| Crystal | System | Method | Remark | Lower bound on the uptake rate on W(110) relative to that on Si$_3$N$_4$ at 250 °C, as log10 | Lower bound on the uptake rate on W(110) relative to that on Si$_3$N$_4$ at 350 °C, as log10 | Maximum log10 ratio of uptake rates, W(110) over Si$_3$N$_4$, at 250 °C (upper bound) | Maximum log10 ratio of uptake rates, W(110) over Si$_3$N$_4$, at 350 °C (upper bound) |
|---|---|---|---|---|---|---|---|
| clean W(110) vs. a-Si$_3$N$_4$ bearing 4.3 NH$_2$/nm² and 4.3 NH/nm² | initial uptake of HfCl4 after the inhibitor trimethylamine (100 Pa; a layer with a one-molecule gap in each cell wherever it stays), p$_{precursor}$ = 10 Pa | transition-state theory on r2SCAN+rVV10 (no better than guessing on published processes) | this method missed its lab check on sticking probabilities; first steps on ideal surfaces, not a film's selectivity; one patch of a glass that a learned potential made; the limits are for a further step that takes 1 s or no time; the slab has a lower form; this approach missed its lab check on selectivity; uptake on Si3N4 may be too high; uptake on W(110) is rough | -1.2 | -3.8 | 0.0 | 0.0 |